First-principles data

compound & symmetry & system & functional & result & measured \\
\hline
Cd$_2$GeTe$_4$ & I-4 & - & PET-MAD-S 1.6 (machine-learned potential) & volume per atom 33.5 Å³ per atom & - \\
Zr$_3$GeO$_8$ & I-42m & sheared by +1.5% between the [001] and [110] axes & rigid-ion Morse (force field) & energy difference ΔE with respect to the unstrained lattice -0.904 meV/atom; shearing stress -1.403 GPa & - \\
GeS$_2$ & I-42d & under biaxial strain of +3% in the (001) plane & HSE06 & calculated band gap E$_g$ 3.83 eV & unstrained GeS2 (phase not stated): band gap 3.4 eV \\
CaMgSF2 & P4mm & - & AM05 & formation energy per atom -2.83 eV per atom & - \\